Computed values

formula  symmetry  case  theory  calculated lowest direct bandgap [eV]
YLuV$_{2}$O$_{8}$  I-4  constrained to the LuInV$_{2}$O$_{8}$ lattice  DD-RSH-CAM  5.481
Cs2KNa3F6  C2  -  HSE06  7.547